Simulation summary

one B atom filling a monovacancy 2.2 Å beneath the Rh(111) surface, B does not stay on-site when relaxed by RPBE on rescaled rev-vdW-DF2 geometries (remark: the same calculation in rev-vdW-DF2 missed its lab check on pure metals) => substitution energy (B taken from gaseous BH3 minus 3/2 H2, Rh returned to solid Rh) -0.26 eV, segregation energy (from the like site 4.3 Å deep, negative if this site is favored) -0.56 eV
ZrSi2 (space group Cmcm), Al on Si's site, the 4c Si site whose nearest neighbor is Si at 2.60 Å by LAK + defect scattering theory (remark: not checked against measurements) => residual resistivity in the dilute limit (averaged over directions) 4.52 μΩ cm per at.%
hydroxylated α-Al2O3(0001) with a bridging OH density of 15.3 nm⁻², band of the Hf-O stretch of O bonded to two Al and Hf (mixed with the skeletal bend at Al bonded to six O; Al-O stretch of O bonded to two Al and Hf; one mode per cell) at the reacting site before the step O-HfCl3* + H2O → O-HfCl2(OH)* + HCl (earlier: HfCl4 binds at O-H and loses Cl as HCl), 1.4 nm² supercell by rev-vdW-DF2 (remark: not checked against measurements) => infrared intensity (per cell, field normal to the surface) 120 km/mol
asymmetric 50.1° grain boundary (2 -3 0)/(-2 8 -7) (Σ39) in CsCl-type RhAl by RPBE (remark: not checked against measurements) => grain boundary energy 1.47 J/m²
elementary step WOF4* + Zn* → WOF3* + ZnF* on W(110) by RPBE//rev-vdW-DF2 (remark: only an estimate, as no saddle converged; the top lies below the separated reactants or products) => activation barrier from the separately adsorbed reactants -0.11 eV
Mo interstitial in carbon-doped oxide (SiCOH) with CH3:Si = 2:3, averaged over cells with only the lowest-energy site of each counted by r²SCAN (remark: not checked against measurements; the glass is a bond-switching model) => transition level above valence band (+2/+1) 1.72 eV, transition level above valence band (+1/0) 3.61 eV
perovskite cell of 8 CaTiO3 units with co-substitution of 1 Ti by Ta and 1 O by N, 0 K clamped monodomain response, lowest-energy atomic arrangement found, zero-stress geometry in P1, axes apc ≤ bpc ≤ cpc by r²SCAN+rVV10 with PBEsol's Born charges and ε∞ (remark: this method missed its lab check; functionals disagree on how polar it is; seems to include a switch that may be irreversible; the cell is polar, so this may be a frozen ferroelectric's response; r2SCAN+rVV10 overestimates undoped CaTiO3's permittivity) => permittivity between fields of ±1 MV/cm (along b) 158, polarization induced by 1 MV/cm (along b, in the stiffer sense) 11.34 μC/cm², energy density stored at 1 MV/cm (along b, in the stiffer sense) 4.78 J/cm³, polarization induced by 1 MV/cm (along b, in the softer sense) 16.54 μC/cm², energy density stored at 1 MV/cm (along b, in the softer sense) 4.67 J/cm³
a-HfO2 with a surface OH coverage of 6.7 per nm², reaction C3H9Si* + H2O → C3H10OSi + H* at a full inhibitor layer of (diethylamino)trimethylsilane (bound by SiMe3(NEt2) + H* → SiC3H9* + C4H11N; 2.5 per nm²), surface cell area 1.19 nm², p = 10 Pa by transition-state theory on optB88-vdW//r²SCAN+rVV10 (remark: r2SCAN+rVV10 missed its lab check on layers' densities and losses; one patch of a glass that a learned potential made; the loss may only thin the layer; with estimated vibrations) => log10 of the net rate per site in s⁻¹, ignoring competing reactions (150 °C) -14.1, log10 of the net rate per site in s⁻¹, ignoring competing reactions (250 °C) -11.3, log10 of the net rate per site in s⁻¹, ignoring competing reactions (350 °C) -9.4, log10 of the net rate per site in s⁻¹, ignoring competing reactions (450 °C) -8.0
a-GaZnO (Ga:Zn = 1:1), O atom (bonded to 2 Ga and 1 Zn at 1.83 to 2.05 Å) (the lower in coupling of 2 such), defect-free quenched configuration #1 by r²SCAN with semicore states (remark: such values missed their lab check; a learned potential made the glass) => quadrupole coupling C_Q of ¹⁷O 4.93 MHz
Ti on In's site with added H near the interface of amorphous HfO2 on amorphous In3GaZn2O8, 3.1 Å into the amorphous In3GaZn2O8 from interface 1 by r²SCAN (remark: one site in one model; not checked against measurements) => binding energy (positive if bound) relative to interstitial H 6.3 Å into the amorphous In3GaZn2O8 (Fermi level at the VBM of amorphous In3GaZn2O8) -0.14 eV, binding energy (positive if bound) relative to interstitial H 6.3 Å into the amorphous In3GaZn2O8 (Fermi level at mid-gap of amorphous In3GaZn2O8) -0.14 eV, binding energy (positive if bound) relative to interstitial H 6.3 Å into the amorphous In3GaZn2O8 (Fermi level at the CBM of amorphous In3GaZn2O8) -0.14 eV
c-BN, H interstitial, Cs-symmetric defect, net charge +1 by HSE06 at r²SCAN's lattice => bond length H-N (at the defect) 1.005 Å, distance H···N (to the nearest acceptor that the defect's H faces) 1.726 Å
reaction Al(N(CH3)2)(Cp)* → Al(Cp)* + N(CH3)2* on Al-terminated θ-CuAl2(001) by harmonic transition-state theory on RPBE//rev-vdW-DF2 => log10 of the forward rate constant in s⁻¹ (200 °C) 6.3, log10 of the forward rate constant in s⁻¹ (300 °C) 7.6, log10 of the forward rate constant in s⁻¹ (400 °C) 8.5, log10 of the backward rate constant in s⁻¹ (300 °C, per site at unit coverages) 8.7
diamond (C), substitutional Cu, charge -2, spin 1/2, about Cs symmetry, nucleus: C with 4 C at 1.53 to 1.55 Å, 3.96 Å from the atom with the most spin, mean of 2 alike by r²SCAN on HSE06 geometries (remark: in a test radical the isotropic part was over 25% off the all-electron value) => isotropic ¹³C hyperfine coupling a 27.5 MHz, axial ¹³C hyperfine coupling b (A∥ = a + 2b) 3.07 MHz
ScRhGe (space group Pnma, #62), geometry optimized at the r²SCAN level, axis convention b < a < c by r²SCAN + spin-orbit coupling => mean Fermi velocity 3.78 ×10⁵ m/s
gas-phase reaction RhHF2 → RhF + HF by ωB97M-V//PBE0-D3(BJ) (remark: not checked against measurements; unsure, as CCSD(T) disagrees) => activation enthalpy at 298 K (one step) 73.6 kJ/mol, Gibbs energy of activation at 298 K and 1 bar (one step) 73 kJ/mol, Gibbs energy of activation at 500 K and 1 bar (one step) 72 kJ/mol, Gibbs energy of activation at 700 K and 1 bar (one step) 73 kJ/mol
a-InGaO (In:Ga = 1:5), Ga atom (bonded to 5 O; 3.46 Å from the defect) at interstitial H (charge +1; as a hydroxyl; nearest metals Ga at 2.3 Å, Ga at 2.6 Å, Ga at 2.6 Å, Ga at 2.7 Å and Ga at 2.9 Å) by HSE06 on r²SCAN geometries (remark: such values missed their lab check; a learned potential made the glass) => quadrupole coupling C_Q of ⁷¹Ga 22.4 MHz
substitutional nitrogen impurity (N_O) in amorphous In-Ga-Zn-O of composition In:Ga:Zn = 10:1:1, fourfold oxygen site, In–O bonds of 2.09, 2.15, 2.26 and 2.42 Å before substitution, εF at the CBM, ½N2 and ½O2 as references by r²SCAN (remark: a learned potential made the glass; not checked against measurements, and a related check on crystals missed; one site in one model; includes a lasting rearrangement of the glass) => formation energy (charge +1) 5.00 eV
cuprite (Cu2O), Zn substituting for Cu, ground-state configuration in each charge state by HSE06 (remark: not checked against measurements) => lowest principal value of the elastic dipole (positive if it expands the crystal) (charge +1, Fermi level at the valence band top) 1.7 eV, middle principal value of the elastic dipole (positive if it expands the crystal) (charge +1, Fermi level at the valence band top) 1.7 eV, highest principal value of the elastic dipole (positive if it expands the crystal) (charge +1, Fermi level at the valence band top) 2.9 eV
exchange reaction CuCl(g) + SiH2Cl2(g) → CuH(g) + SiHCl3(g) by ωB97M-V//ωB97X-D3(BJ) => Eckart tunneling factor at the highest transition state (100 °C) 1, Eckart tunneling factor at the highest transition state (200 °C) 1, Eckart tunneling factor at the highest transition state (300 °C) 1, Eckart tunneling factor at the highest transition state (400 °C) 1
tetragonal (P42/nmc) HfO2:Y with Y at a cation-site fraction of 6.25% and compensating V_O at an O-site fraction of 1.56%, in-plane lattice fixed to the polar phase's (111) plane at -2% biaxial strain, most stable orientation of this phase, one Hf30Y2O63 special quasirandom structure by r²SCAN+rVV10 (remark: this method missed its lab check; the tetragonal cell is distorted, and is tetragonal only on average) => mean static permittivity (at fixed strain) 30.4, static permittivity normal to the film (at fixed strain, with its fourfold axis at about 55° to the film's normal) 28.4, lowest principal static permittivity (at fixed strain) 18.9, middle principal static permittivity (at fixed strain) 32.2, highest principal static permittivity (at fixed strain) 40.2
coherent epitaxial Re film on Cu(111) by rev-vdW-DF2 (remark: the same calculation in r2SCAN+rVV10 missed its lab check on wetting) => energy per atom to add monolayer 1 from the unstrained bulk metal (negative if it wets) 1.12 eV, energy per atom to add monolayer 2 from the unstrained bulk metal 0.55 eV, energy per atom to add monolayer 3 from the unstrained bulk metal 0.57 eV, change in surface energy from the first monolayer, against the bulk metal 3.18 J/m², binding energy per atom of the first monolayer against free atoms (positive if bound) 6.96 eV, energy per atom to bury the first monolayer under the substrate's top layer -0.04 eV
the gas-phase oxidative addition CuI + HCl → CuHClI by ωB97X-D3(BJ) (remark: a species has a lower, rearranged form; the path may end in a higher isomer of the product; a species is a high-lying triplet, not what would really form) => reaction entropy at 298 K and 1 bar -105.2 J/(mol K), zero-point contribution to the reaction enthalpy 1.1 kJ/mol
aqueous reaction Si(OH)2(OSiH3)(CH(CH3)2) + H2O → Si(OH)3(CH(CH3)2) + SiH3(OH), in pure water, 1 M undissociated molecules, continuum solvation only by DLPNO-CCSD(T)/CBS//B3LYP-D4 plus ωB97M-V/SMD solvation (remark: checked against only a few measurements) => Gibbs energy of reaction at 25 °C 8.5 kJ/mol
cubic In2O3, Cl interstitial by r²SCAN with HSE06 band edges (remark: a lower state may be missing; a further charge may be stable) => highest stable charge 3 e, lowest stable charge -1 e
Sn(OtBu)4 adsorbed on α-cristobalite SiO2(101) with 4.9 single silanols per nm², coverage 0.61 per nm², intact by ωB97M-V//r²SCAN+rVV10 (remark: the same calculation in r2SCAN+rVV10 missed its lab check) => adsorption energy (negative if bound) -1.27 eV
short-circuited Rh(111)/HfO2(111)/Rh(111) capacitor with the film in the ferroelectric Pca2_1 phase, single-domain slab with 6 cation planes, fcc rhodium strained to fit it, atomically abrupt interfaces, polarization measured from the cubic fluorite structure by LDA on r²SCAN+rVV10 geometries (remark: the same calculation in HSE06 missed its lab check) => electron barrier (interface that the polarization points away from) 1.98 eV, electron barrier (interface that the polarization points toward) 2.06 eV, hole barrier (interface that the polarization points away from) 2.30 eV, hole barrier (interface that the polarization points toward) 2.22 eV
reaction Al(N(CH3)2)(acac)* → Al(N(CH3)2)* + acac* on Al-terminated RuAl(100), acac: acetylacetonate by r²SCAN+rVV10//rev-vdW-DF2 (remark: the same calculation in rev-vdW-DF2 missed its lab check) => activation barrier from the adsorbed reactant 2.26 eV
Si0.5Ge0.5(100)-(2×1), with one H on each dimer atom versus amorphous SiO2 with 4.1 OH per nm², initial uptake of SiHCl3 with no inhibitor, P_prec = 10 Pa by transition-state theory on optB88-vdW//r²SCAN+rVV10 (no better than guessing on published processes) (remark: r2SCAN+rVV10 missed its lab check on sticking probabilities; first steps on ideal surfaces, not a film's selectivity; one patch of a glass that a learned potential made; the limits are for a further step that takes 1 s or no time; the slab has a lower form; this approach missed its lab check on selectivity; uptake on H-terminated SiGe may be too high) => lower limit of log10 of the uptake rate on H-terminated SiGe over that on SiO2 (400 °C) -6.1, lower limit of log10 of the uptake rate on H-terminated SiGe over that on SiO2 (500 °C) -5.0, lower limit of log10 of the uptake rate on H-terminated SiGe over that on SiO2 (600 °C) -4.2, upper limit of log10 of the uptake rate on H-terminated SiGe over that on SiO2 (400 °C) -3.5, upper limit of log10 of the uptake rate on H-terminated SiGe over that on SiO2 (500 °C) -2.7, upper limit of log10 of the uptake rate on H-terminated SiGe over that on SiO2 (600 °C) -2.2
4H-SiC, W substituting for C, 4H polytype, C(h) site, neutral, W relaxed off-site into an interstitial-vacancy-like configuration, directionally averaged by r²SCAN + T-matrix and Boltzmann transport (remark: this method missed its lab check) => lattice thermal conductivity at 300 K (1e17 defects/cm³) 420 W/(m K), lattice thermal conductivity at 300 K (1e18 defects/cm³) 374 W/(m K), lattice thermal conductivity at 300 K (1e19 defects/cm³) 253 W/(m K), lattice thermal conductivity at 300 K (1e20 defects/cm³) 101 W/(m K)
gas-phase dissociation SiI(OMe) → SiI + OCH3 by PBE0-D3(BJ)//ωB97X-D3(BJ) (remark: not checked against measurements) => bond dissociation energy at 0 K 4.43 eV
initially bare Al(111), after adsorbing 21.8 F per nm², 0.83 nm² cell by r²SCAN+rVV10 (remark: a rebuilt layer, which a real surface needn't reach; this method missed its lab check on level shifts) => work function 4.37 eV, change in work function from the unmodified surface 0.18 eV
AlF/Al3Ta(110) (Al-terminated) by detailed balance with unit sticking on rev-vdW-DF2 (remark: this method missed its lab check on binding energies) => log10 of the desorption rate constant in s⁻¹ (200 °C) 2.3, log10 of the desorption rate constant in s⁻¹ (300 °C) 4.5, log10 of the desorption rate constant in s⁻¹ (400 °C) 6.0